Q: What does DFT (PBEsol) give for O$_6$SrTa$_2$(10$\bar{1}$1) surface in P$\bar{3}$1m, no. 162 (10.4 Å thin film)?
A: The electron affinity χ is 2.9 eV.

Task: estimate the HISS result for EuGa$_4$(100) surface in I4/mmm, no. 139 (6.5 Å thin film).
Answer: largest local spin magnetic moment μ$_{spin}$ 7.032 Bohr magnetons

Task: estimate the SevenNet-0 (machine-learned potential) result for InLaO(100) surface in P4/nmm, no. 129 (6.1 Å thin film).
Answer: surface energy γ 0.5 J/m^2

Q: What does hybrid DFT (HSE06) give for La2ZnIrO6 in P21/c?
A: The magnetic moment per atom is 0.1 μB per atom.

Q: What does DFT (PBEsol) give for gallium-site silicon (site 2 of 4) in AlGa$_4$InP$_6$ in Pmm2, no. 25 (1 of 8 replaced)?
A: The calculated width of the largest electronic gap close to E$_F$ is 0.996 eV and the calculated energy of the lowest unoccupied state relative to the highest occupied state is 0.000 eV.

Task: estimate the DFT (PBEsol) result for the (001) surface of Pt8Sn in I4/mmm (4.0 Å film).
Answer: electronic DOS in a window of about ±0.2 eV centered on the Fermi energy 1.182 states/eV per atom

Task: estimate the hybrid DFT (HSE06) result for a neutral oxygen vacancy defect in inverse perovskite InLa$_3$O (40-atom supercell).
Answer: electronic DOS in a window of about ±0.4 eV centered on the Fermi energy 0.553 states/eV per atom

Q: What does DFT (PBEsol) give for S$_3$Sr$_2$Y in P$\bar{3}$m1, no. 164?
A: The electronic DOS in a window of about ±0.4 eV centered on the Fermi energy is 0.249 states/eV per atom.